Calculations on a free-standing (110) slab, 1.47 nm thick, of RhAl in Pm-3m, #221 (thickness 7 ML, temperature 300 K, current direction [1-10]) with PBEsol on rescaled r2SCAN geometries (remark: not checked against measurements) yield a ballistic conductance per width (Fermi level shifted by -0.2 eV) of 7.11 G₀/nm, a ballistic conductance per width (Fermi level shifted by -0.1 eV) of 6.78 G₀/nm, a ballistic conductance per width (Fermi level shifted by +0.1 eV) of 7.13 G₀/nm and a ballistic conductance per width (Fermi level shifted by +0.2 eV) of 8.36 G₀/nm.
Calculations on a free-standing (111) slab, 1.81 nm thick, of Ta in Im-3m, #229 (thickness 19 ML, temperature 300 K, current direction [1-21]) with RPBE on rescaled r2SCAN geometries (remark: not checked against measurements; functionals differ widely on its moments) yield a ballistic conductance per width (Fermi level shifted by -0.2 eV) of 18.2 G₀/nm, a ballistic conductance per width (Fermi level shifted by -0.1 eV) of 16.6 G₀/nm, a ballistic conductance per width (Fermi level shifted by +0.1 eV) of 14.9 G₀/nm and a ballistic conductance per width (Fermi level shifted by +0.2 eV) of 13.7 G₀/nm.
Calculations on a free-standing 2.38 nm thick (0001) film of Os in P63/mmc (11 atomic layers, 300 K, current along [1-100]) with PBEsol + non-self-consistent spin-orbit coupling on rescaled r2SCAN geometries (remark: not checked against measurements) yield a ballistic conductance per width of 36.3 G₀/nm, a ballistic conductance per cross-sectional area of 1.19 ×10¹⁵ S/m², a ratio to the bulk's ballistic conductance per area of 1.09 and a ratio to the bulk's conductivity (at the same constant relaxation time) of 0.975.
With PBEsol on rescaled r2SCAN geometries, we obtain for a free-standing 0.89 nm thick (111) film of Ir in Fm-3m (4 atomic layers, 300 K, current along [10-1]) (remark: not checked against measurements) a ballistic conductance per width (Fermi level shifted by -0.2 eV) of 20.8 G₀/nm, a ballistic conductance per width (Fermi level shifted by -0.1 eV) of 20.1 G₀/nm, a ballistic conductance per width (Fermi level shifted by +0.1 eV) of 18.7 G₀/nm and a ballistic conductance per width (Fermi level shifted by +0.2 eV) of 19.4 G₀/nm.
Calculations on a free-standing 0.41 nm thick (111) film of NiAl in Pm-3m (5 atomic layers, both faces Al-terminated, 300 K, current along [1-21]) with PBEsol on rescaled r2SCAN geometries (remark: not checked against measurements) yield a ballistic conductance per width of 4.71 G₀/nm, a ballistic conductance per cross-sectional area of 0.884 ×10¹⁵ S/m², a ratio to the bulk's ballistic conductance per area of 0.843 and a ratio to the bulk's conductivity (at the same constant relaxation time) of 0.888.
Calculations on a free-standing 2.34 nm thick (010) film of NiSi in Pnma (14 atomic layers, 300 K, current along [100]) with RPBE on rescaled r2SCAN geometries (remark: not checked against measurements) yield a ballistic conductance per width (Fermi level shifted by -0.2 eV) of 15.1 G₀/nm, a ballistic conductance per width (Fermi level shifted by -0.1 eV) of 15.9 G₀/nm, a ballistic conductance per width (Fermi level shifted by +0.1 eV) of 17.4 G₀/nm and a ballistic conductance per width (Fermi level shifted by +0.2 eV) of 18.5 G₀/nm.
With PBEsol on rescaled r2SCAN geometries, we obtain for a free-standing (0001) slab, 2.99 nm thick, of Ru in P6_3/mmc, #194 (14 atomic planes, ordered array of 7.9 N adatoms per nm² on the upper surface, at 300 K, current flow in the [11-20] direction) (remark: not checked against measurements) a ballistic conductance per width (Fermi level shifted by -0.2 eV) of 46.6 G₀/nm, a ballistic conductance per width (Fermi level shifted by -0.1 eV) of 48.2 G₀/nm, a ballistic conductance per width (Fermi level shifted by +0.1 eV) of 49.6 G₀/nm and a ballistic conductance per width (Fermi level shifted by +0.2 eV) of 51.2 G₀/nm.
Calculations on a free-standing (10-10) slab, 3.08 nm thick, of MoP in P-6m2, #187 (asymmetric slab of 22 atomic layers, P-terminated top surface, T = 300 K, transport along [0001]) with PBEsol on rescaled r2SCAN geometries (remark: not checked against measurements) yield a ballistic conductance per width of 23.0 G₀/nm, a ballistic conductance per cross-sectional area of 0.582 ×10¹⁵ S/m², a ratio to the bulk's ballistic conductance per area of 0.767 and a ratio to the bulk's conductivity (at the same constant relaxation time) of 0.568.
With RPBE on rescaled r2SCAN geometries, we obtain for a free-standing (100) slab, 0.76 nm thick, of Rh in Fm-3m, #225 (4 atomic planes, ordered array of 6.9 O adatoms per nm² on the upper surface, at 300 K, current flow in the [001] direction) (remark: not checked against measurements) a ballistic conductance per width of 14.2 G₀/nm, a ballistic conductance per cross-sectional area of 1.43 ×10¹⁵ S/m², a ratio to the bulk's ballistic conductance per area of 0.615 and a ratio to the bulk's conductivity (at the same constant relaxation time) of 0.347.
With PBEsol on rescaled r2SCAN geometries, we obtain for a free-standing 1.8 nm thick (112) film of TaAs in I41md (16 atomic layers, unlike faces with the top one Ta-terminated, 300 K, current along [11-1]) (remark: not checked against measurements; functionals differ widely on its moments) a ballistic conductance per width of 4.11 G₀/nm, a ballistic conductance per cross-sectional area of 0.178 ×10¹⁵ S/m², a ratio to the bulk's ballistic conductance per area of 7.14 and a ratio to the bulk's conductivity (at the same constant relaxation time) of 3.58.
With RPBE on rescaled r2SCAN geometries, we obtain for a free-standing (110) slab, 0.84 nm thick, of RuAl in Pm-3m, #221 (thickness 4 ML, temperature 300 K, current direction [1-10]) (remark: not checked against measurements; functionals differ widely on its moments) a ballistic conductance per width (Fermi level shifted by -0.2 eV) of 10.1 G₀/nm, a ballistic conductance per width (Fermi level shifted by -0.1 eV) of 9.59 G₀/nm, a ballistic conductance per width (Fermi level shifted by +0.1 eV) of 8.46 G₀/nm and a ballistic conductance per width (Fermi level shifted by +0.2 eV) of 7.53 G₀/nm.
With RPBE on rescaled r2SCAN geometries, we obtain for a free-standing (110) slab, 1.36 nm thick, of WSi2 in I4/mmm, #139 (thickness 6 ML, temperature 300 K, current direction [1-10]) (remark: not checked against measurements) a ballistic conductance per width of 8.12 G₀/nm, a ballistic conductance per cross-sectional area of 0.457 ×10¹⁵ S/m², a ratio to the bulk's ballistic conductance per area of 3.44 and a ratio to the bulk's conductivity (at the same constant relaxation time) of 1.63.
With PBEsol on rescaled r2SCAN geometries, we obtain for a free-standing (110) slab, 0.49 nm thick, of ZrN in Fm-3m, #225 (thickness 3 ML, temperature 300 K, current direction [001]) (remark: not checked against measurements) a ballistic conductance per width (Fermi level shifted by -0.2 eV) of 3.41 G₀/nm, a ballistic conductance per width (Fermi level shifted by -0.1 eV) of 3.60 G₀/nm, a ballistic conductance per width (Fermi level shifted by +0.1 eV) of 3.97 G₀/nm and a ballistic conductance per width (Fermi level shifted by +0.2 eV) of 4.07 G₀/nm.
With RPBE on rescaled r2SCAN geometries, we obtain for a free-standing 2.3 nm thick (111) film of Al in Fm-3m (10 atomic layers, 300 K, current along [10-1]) (remark: not checked against measurements) a ballistic conductance per width (Fermi level shifted by -0.2 eV) of 34.7 G₀/nm, a ballistic conductance per width (Fermi level shifted by -0.1 eV) of 34.7 G₀/nm, a ballistic conductance per width (Fermi level shifted by +0.1 eV) of 34.4 G₀/nm and a ballistic conductance per width (Fermi level shifted by +0.2 eV) of 37.0 G₀/nm.
With PBEsol on rescaled r2SCAN geometries, we obtain for a free-standing (100) slab, 0.5 nm thick, of Nb in Im-3m, #229 (thickness 3 ML, temperature 300 K, current direction [011]) (remark: not checked against measurements) a ballistic conductance per width (Fermi level shifted by -0.2 eV) of 8.87 G₀/nm, a ballistic conductance per width (Fermi level shifted by -0.1 eV) of 8.55 G₀/nm, a ballistic conductance per width (Fermi level shifted by +0.1 eV) of 5.87 G₀/nm and a ballistic conductance per width (Fermi level shifted by +0.2 eV) of 4.76 G₀/nm.
With r²SCAN, we obtain for a free-standing (110) slab, 0.64 nm thick, of IrAl in Pm-3m, #221 (3 atomic planes, ordered array of 7.9 O adatoms per nm² on the upper surface, at 300 K, current flow in the [1-10] direction) (remark: not checked against measurements) a ballistic conductance per width of 3.90 G₀/nm, a ballistic conductance per cross-sectional area of 0.476 ×10¹⁵ S/m², a ratio to the bulk's ballistic conductance per area of 1.55, a ratio to the bulk's conductivity (at the same constant relaxation time) of 0.691 and a ratio to the clean film's ballistic conductance (along the same crystal direction) of 0.562.